1. gas-phase dissociative electron attachment e⁻ + GaCl2(NEt2) → GaCl2 + NEt2⁻: ωB97M-V//ωB97X-D3(BJ) (remark: not checked against measurements) thermochemical onset at 0 K 2.45 eV
2. electron-induced dipolar dissociation of gaseous SnClI into Cl⁻ and SnI⁺: B2GP-PLYP-D3(BJ)//ωB97X-D3(BJ) (remark: not checked against measurements) thermochemical onset at 0 K 7.23 eV
3. gas-phase dissociative electron attachment e⁻ + ZrCp(OH)3 → Zr(OH)3 + Cp⁻: B2GP-PLYP-D3(BJ)//ωB97X-D3(BJ) (remark: not checked against measurements) thermochemical onset at 0 K 2.22 eV
4. the gas-phase dissociative electron attachment e⁻ + Sn(NH2)2 → Sn(NH2) + NH2⁻: B2GP-PLYP-D3(BJ)//ωB97X-D3(BJ) (remark: not checked against measurements) thermochemical onset at 0 K 2.56 eV
5. the gas-phase dissociative ionization e⁻ + C2F3I → CF2CI + F⁺ + 2 e⁻, parent molecule: trifluoroiodoethylene: CCSD(T)//ωB97X-D3(BJ) thermochemical onset at 0 K 22.18 eV
6. the gas-phase dissociative ionization e⁻ + InMe2(NMe2) → InMe2⁺ + NMe2 + 2 e⁻: CCSD(T)//ωB97X-D3(BJ) (remark: not checked against measurements) thermochemical onset at 0 K 8.65 eV
7. the gas-phase dissociative ionization e⁻ + Ru(dmbd)(CO)2 → Ru(dmbd)(CO) + CO⁺ + 2 e⁻, dmbd: 2,3-dimethylbutadiene: r²SCAN-D4//ωB97X-D3(BJ) (remark: not checked against measurements) thermochemical onset at 0 K 16.00 eV
8. gas-phase dissociative ionization e⁻ + SiMe(OSiH3) → SiMe⁺ + SiH3O + 2 e⁻: CCSD(T)//ωB97X-D3(BJ) (remark: not checked against measurements) thermochemical onset at 0 K 12.46 eV
9. gas-phase dissociative ionization e⁻ + WOCl4(OMe2) → WOCl3(OMe2) + Cl⁺ + 2 e⁻: ωB97M-V//ωB97X-D3(BJ) (remark: not checked against measurements) thermochemical onset at 0 K 15.44 eV
10. gas-phase dissociative electron attachment e⁻ + GeH2(NMe3) → GeH(NMe3)⁻ (as loosely held pieces) + H: r²SCAN-D4//ωB97X-D3(BJ) (remark: not checked against measurements) thermochemical onset at 0 K 2.60 eV
11. the gas-phase dissociative electron attachment e⁻ + HfCp2(OMe)2 → HfCp2(OMe) + OCH3⁻: PBE0-D3(BJ)//ωB97X-D3(BJ) (remark: not checked against measurements) thermochemical onset at 0 K 2.70 eV
12. gas-phase PF$_3$⁺ formation via e⁻ + Ru(CO)$_2$(PF$_3$) → Ru(CO)$_2$ + PF$_3$⁺ + 2e⁻: ωB97M-V//ωB97X-D3(BJ) (remark: not checked against measurements) thermochemical onset at 0 K 12.93 eV
13. gas-phase dissociative ionization e⁻ + ZnCl(iPr-amd) → Zn(iPr-amd) + Cl⁺ + 2 e⁻, iPr-amd: N,N'-diisopropylacetamidinato: PBE0-D3(BJ)//ωB97X-D3(BJ) (remark: not checked against measurements) thermochemical onset at 0 K 17.63 eV
14. production of CF$_3$⁻ plus GeH$_2$ by dissociative attachment of a free electron to vapor-phase GeH$_2$(CF$_3$): B2GP-PLYP-D3(BJ)//ωB97X-D3(BJ) (remark: not checked against measurements) thermochemical onset at 0 K 0.43 eV
15. gas-phase dissociative ionization e⁻ + GeMe2I → GeMe2⁺ + I + 2 e⁻: B2GP-PLYP-D3(BJ)//ωB97X-D3(BJ) (remark: not checked against measurements) thermochemical onset at 0 K 9.78 eV
16. gas-phase dissociative electron attachment e⁻ + Co(EtCp)H → Co(EtCp) + H⁻: PBE0-D3(BJ)//ωB97X-D3(BJ) (remark: not checked against measurements) thermochemical onset at 0 K 2.42 eV
17. gas-phase dissociative electron attachment e⁻ + nPrCOOH → CH3CH2CH2CO⁻ + OH, parent molecule: butyric acid: B2GP-PLYP-D3(BJ)//ωB97X-D3(BJ) (remark: not checked against measurements) thermochemical onset at 0 K 4.25 eV
18. polar dissociation of an isolated Ti(O)H$_2$ molecule by electron impact to isomerized TiH$_2$⁺ and O⁻: r²SCAN-D4//ωB97X-D3(BJ) (remark: not checked against measurements) thermochemical onset at 0 K 12.61 eV
19. the gas-phase dissociative electron attachment e⁻ + CHF2CHF → CHF2CF + H⁻, parent molecule: 1,2,2-trifluoroethyl radical: PBE0-D3(BJ)//ωB97X-D3(BJ) (remark: not checked against measurements) thermochemical onset at 0 K 3.68 eV
20. gas-phase dissociative electron attachment e⁻ + Ga(CH2SiMe3)Cl2 → Ga(CH2SiMe3)Cl + Cl⁻: B2GP-PLYP-D3(BJ)//ωB97X-D3(BJ) (remark: not checked against measurements) thermochemical onset at 0 K 0.84 eV
21. gas-phase dissociative ionization e⁻ + IrCp(C2H4) → Ir(C2H4)⁺ + Cp + 2 e⁻: PBE0-D3(BJ)//ωB97X-D3(BJ) (remark: not checked against measurements) thermochemical onset at 0 K 11.37 eV
22. gas-phase dissociative ionization e⁻ + Co(NH2)(chd) → Co(NH2)⁺ + chd + 2 e⁻, chd: 1,3-cyclohexadiene: PBE0-D3(BJ)//ωB97X-D3(BJ) (remark: not checked against measurements; a ground state's spin is unsure) thermochemical onset at 0 K 9.10 eV
23. gas-phase electron-impact dissociative ionization B(OH$_2$) + e⁻ → B⁺ + H$_2$O + 2e⁻: r²SCAN-D4//ωB97X-D3(BJ) (remark: not checked against measurements; the neutral has a lower form) thermochemical onset at 0 K 9.14 eV
24. dissociative attachment process e + C$_2$F$_5$CN → F⁻ + CF$_2$CF$_2$CN in the gas phase, parent molecule: pentafluoropropionitrile: PBE0-D3(BJ)//ωB97X-D3(BJ) (remark: not checked against measurements) thermochemical onset at 0 K 1.92 eV